According to harmonic transition-state theory on r2SCAN+rVV10//rev-vdW-DF2, the dissociation of adsorbed H2O into adsorbed OH and H on F-precovered Ru(0001) (11.8 F atoms per nm²) (surface cell area 1.02 nm²) (remark: the same calculation in rev-vdW-DF2 missed its lab check on clean surfaces' barriers; the barrier may be too high, as the path starts above the reactants' lowest state) has a log10 k_fwd (s⁻¹) at 200 °C of -11.9, a log10 k_fwd (s⁻¹) at 300 °C of -7.5, a log10 k_fwd (s⁻¹) at 400 °C of -4.4, a 300 °C reverse rate constant per site at unit coverages, log10(k/s⁻¹) of 4.8 and a log10 of the reactive uptake coefficient at 300 °C, excluding site blocking by the layer of -11.3. At the harmonic transition-state theory on optB88-vdW//rev-vdW-DF2 level, the reaction Ir(EtCp)(cod)* + O* → Ir(EtCp)* + cyclo[CH(O)CH2CH2CHCHCH2CH2CH]* on Ir(211) (cod: 1,5-cyclooctadiene) (remark: the same calculation in rev-vdW-DF2 missed its lab check on barriers; an adsorbate's ring lies on the surface, and has nearly left its metal; the barrier may be far too high, as the path may not begin at the reactant's lowest pose; only an estimate, as no saddle converged) shows a log10 k_fwd (s⁻¹ per site, unit coverages) at 200 °C of -13.1, a log10 k_fwd (s⁻¹ per site, unit coverages) at 300 °C of -8.2, a log10 k_fwd (s⁻¹ per site, unit coverages) at 400 °C of -4.7 and a 300 °C reverse rate constant per site at unit coverages, log10(k/s⁻¹) of -14.5. According to harmonic transition-state theory on rev-vdW-DF2, the reaction Rh(hfac)(CO)2* → Rh(CF3C(O)CC(CF3)O)(CO)2* + H* on Rh(111) precovered with 7.6 H per nm² (1.57 nm² cell, hfac: hexafluoroacetylacetonate) (remark: this method missed its lab check on clean surfaces' barriers; may be too fast, as any rise to the separated fragments isn't counted) has a log10 k_fwd (s⁻¹) at 200 °C of 0.7, a log10 k_fwd (s⁻¹) at 300 °C of 2.9, a log10 k_fwd (s⁻¹) at 400 °C of 4.6 and a log10 of the reactive uptake coefficient at 300 °C, excluding site blocking by the layer of 0.0. At the harmonic transition-state theory on rev-vdW-DF2 level, the reaction MoH2(EtCp)2* → MoH2(cyclo[C(CHCH3)CHCHCHCH])(EtCp)* + H* on Mo(110) precovered with 9.1 H per nm² (1.75 nm² cell) (remark: this method missed its lab check on clean surfaces' barriers; an adsorbate's ring lies on the surface, and has nearly left its metal; may be too fast, as any rise to the separated fragments isn't counted) shows a log10 k_fwd (s⁻¹) at 200 °C of 7.1, a log10 k_fwd (s⁻¹) at 300 °C of 8.0 and a log10 k_fwd (s⁻¹) at 400 °C of 8.7.